Simulation summary

compound; space group; theory; remark; highest zone-center phonon frequency [cm⁻¹]
Rb2O8IBr; I-4m2; MACE-MPA-0+D3(BJ) (machine-learned potential); without LO-TO splitting; 823